Compound  Case  Theory  Remark  PDOS of cation plane 1 at the Fermi level [per eV per cation]  PDOS of cation plane 2 at the Fermi level [per eV per cation]  PDOS of cation plane 3 at the Fermi level [per eV per cation]  PDOS of cation plane 4 at the Fermi level [per eV per cation]  PDOS of cation plane 5 at the Fermi level [per eV per cation]  PDOS of cation plane 6 at the Fermi level [per eV per cation]
shorted thin-film capacitor of wurtzite-structured AlN(0001) with O-terminated RuO₂(101) as top and bottom electrodes  8 cation planes thick, rutile RuO2 strained to fit the film, single domain, polarized from bottom to top, with one N vacancy in the outermost layer at the top interface, one per 50 Å², neutral cell, planes counted from the interface that the polarization points away from  r2SCAN+rVV10  not checked against measurements; an electrode reconstructed  0.0089  0.00079  9e-05  1.7e-05  3.9e-05  0.00041